At the DFT (r2SCAN) level, AcS<sub>2</sub> [P4bm, no. 100] shows a formation energy of -2.2 eV/atom.

According to r²SCAN+rVV10, AuBr<sub>3</sub>Hg [Cm, no. 8] has a formation energy of -0.3 eV/atom.

At the DFT (r2SCAN) level, Al<sub>4</sub>GaN<sub>5</sub> [Cmc2<sub>1</sub>, no. 36] shows a formation energy of -1.4 eV/atom.

According to r²SCAN+rVV10, NiTe<sub>2</sub>Ti [P3m1, no. 156] has a formation energy of -0.5 eV/atom.

According to DFT (r2SCAN), CuGe2As3 [Cc] has a formation energy of -0.1 eV/atom.

According to DFT (r2SCAN), NiC (nickel monocarbide) [P4/mbm, no. 127] has a formation energy of 0.5 eV/atom.

According to DFT (r2SCAN), Co<sub>2</sub>Ge<sub>5</sub>Mn<sub>3</sub> [C2/m, no. 12] has a formation energy of -0.1 eV/atom.

According to r²SCAN+U+rVV10, FeTa3O6F6 [P21/c] has a formation energy of -3.1 eV/atom.